{"compound": "densified SiO2 glass", "system": "one Kr atom, at the migration bottleneck of one glass model, inside a ring with 9 Si and 9 O members, centred 2.16 Å from the nearest atom before gas insertion, tightest contact 2.62 Å from guest Kr to host O", "method": "PBE0-D3(BJ) on r2SCAN+rVV10 geometries", "remark": "not checked against measurements; the glass is a bond-switching model", "percolation barrier for permeation through the glass, measured from the free gas [eV]": 3.10, "Ea for diffusion (highest transition state on the easiest route through the glass vs. the most stable site) [eV]": 2.77}
{"compound": "organosilicate glass (SiCOH) with CH3/Si = 2/3 (Si27C18O45H54 model)", "system": "one Cl2 molecule, diffusion bottleneck in a single cell, its center 1.57 Å from the closest atom of the guest-free glass, closest contact d(Cl–H) = 2.40 Å", "method": "rev-vdW-DF2 on r2SCAN+rVV10 geometries", "remark": "not checked against measurements; the glass is a bond-switching model; for the intact gas, which may also react with the glass", "percolation barrier for permeation through the glass, measured from the free gas [eV]": 0.34, "Ea for diffusion (highest transition state on the easiest route through the glass vs. the most stable site) [eV]": 0.75}